Calculated properties

LDA run on ordered Hf₀.₅Ti₁.₅Sn in P3̄m1, No. 164, P3̄m1 configuration, 43% heteroatomic pairs finished: density of states within about 0.4 eV of the Fermi level = 0.948 states/eV per atom
r²SCAN run on SrPd₄O₈ in R3̄m, No. 166 finished: density of states within about 0.4 eV of the Fermi level = 0.777 states/eV per atom
r²SCAN run on Nb₄CuTe₈ in F4̄3m, No. 216 finished: density of states within about 0.4 eV of the Fermi level = 0.799 states/eV per atom, shear modulus (Hill average) = 24.54 GPa, Young's modulus (Hill average) = 65.04 GPa, elastic constant C11 = 92.71 GPa, elastic constant C12 = 46.76 GPa, elastic constant C44 = 25.64 GPa
optB88-vdW run on Cu₅O₈ in F4̄3m, No. 216 finished: density of states within about 0.4 eV of the Fermi level = 0.762 states/eV per atom, spin polarisation near the Fermi level = 44.00 %, largest spin moment on one atom = 0.505 μB
LDA (VWN) run on CrRh2Pb in I4/mmm, +2% biaxial strain in the (001) plane finished: density of states within about 0.4 eV of the Fermi level = 0.782 states/eV per atom, largest spin moment on one atom = 2.931 μB
vdW-DF2 run on B5Al3PSb7 in Pmm2, -2.4% uniaxial strain along [100], other dimensions held finished: density of states within about 0.4 eV of the Fermi level = 0.087 states/eV per atom
HSE06 run on UNi₂Ge₂ in I4/mmm, No. 139 finished: density of states within about 0.4 eV of the Fermi level = 0.399 states/eV per atom, largest spin moment on one atom = 2.094 μB
rVV10 run on AlBNAs in P3m1 finished: density of states within about 0.4 eV of the Fermi level = 0.183 states/eV per atom
PBEsol run on Cu₂SnTe₃ in Cm, No. 8, Cm atomic arrangement finished: density of states within about 0.4 eV of the Fermi level = 0.371 states/eV per atom, energy relative to the Imm2 order = 33.68 meV/atom
r²SCAN run on La₃YAu₄Sn₄ in C2/m, No. 12 finished: density of states within about 0.4 eV of the Fermi level = 0.414 states/eV per atom
r²SCAN run on FeBiO₄ in I4₁/a, No. 88, at p = 6 GPa finished: density of states within about 0.4 eV of the Fermi level = 0.215 states/eV per atom, spin polarisation near the Fermi level = 40.60 %, largest spin moment on one atom = 2.749 μB
vdW-DF-cx run on In₃B₃N₄P₂ in Amm2, No. 38, at p = 10 GPa finished: density of states within about 0.4 eV of the Fermi level = 0.197 states/eV per atom